Simulation summary

With HSE06 (partly with r2SCAN force constants) + T-matrix, we obtain for substitutional Te on the C site in 3C-SiC in F-43m (q = +1, 1 unpaired spin) (remark: not checked against measurements; the defect's scattering is probably a little low; a charged defect's resonance can depend on the cell's size; leaves out scattering by the defect's spin or reorientation) a lowest phonon resonance frequency (sharp or broad resonance) in the scattering phase shifts of 4.0 THz.
With r2SCAN + T-matrix, we obtain for substitutional Gd on the Al site in w-AlN (neutral charge state) (remark: not checked against measurements) a lowest phonon resonance frequency (sharp or broad resonance) in the scattering phase shifts of 3.0 THz.
Calculations on substitutional Zn on the Al site in zinc-blende AlP (q = -1) with r2SCAN + T-matrix (remark: not checked against measurements; the defect's scattering is probably a little low; a charged defect's resonance can depend on the cell's size) yield a lowest phonon resonance frequency (sharp or broad resonance) in the scattering phase shifts of 3.1 THz.
With HSE06 (partly with r2SCAN force constants) + T-matrix, we obtain for the Li interstitial in C in Fd-3m (zero net charge, N↑ − N↓ = 1) (remark: not checked against measurements; leaves out scattering by the defect's spin or reorientation; from a small supercell, whose images affect the defect strongly) a lowest phonon resonance frequency (sharp or broad resonance) in the scattering phase shifts of 18 THz.